| Compound | Symmetry | Case | Method | Remark | Electron affinity [eV] |
|---|---|---|---|---|---|
| CaSnF₆ | Fm3̄m | (001) slab, slab thickness = 8.4 Å | HSE12s | - | 3.60 |
| H₂HgNCl | Pmma | 2D sheet, 2-layer-thick film | rVV10 | - | 6.66 |
| WSTe | R3m | 2D sheet, 4-layer-thick film | HISS | doubtful | 2.99 |
| InAlO₃ | R3c | (112̄0) slab, slab thickness = 10.3 Å | HSE06 | - | 4.08 |
| C₃NH₅Br | - | iodine replacing bromine (IBr) in a sheet, dopant: I, 25% | PBEsol+D3(BJ) | doubtful | 3.05 |
| In₂GaAlTe₄ | I4̄2m | (100) slab, slab thickness = 12.4 Å | r²SCAN | - | 4.91 |
| Mo₂S₂SeTe | C2/m | 2D sheet, 2-layer-thick film | optB86b-vdW | - | 4.51 |
| Cs₂NiCl₅ | I4mm | (100) slab, slab thickness = 18.0 Å | vdW-DF2 | - | 5.94 |
| HfVO4 | P21/c | (001) surface, 14.6 Å film | r²SCAN | - | 4.75 |
| WMo₄S₄Se₆ | - | tellurium replacing selenium (TeSe) (site 1 of 6) in a sheet, 1-in-12 replacement | r²SCAN | doubtful | 4.27 |
| Cd₄HgSeTe₄ | Cm | (010) slab, slab thickness = 6.8 Å | HISS | - | 3.62 |
| Cd3O2Cl2 | P21/c | (001) surface, 8.9 Å film | rMGGAC | - | 4.21 |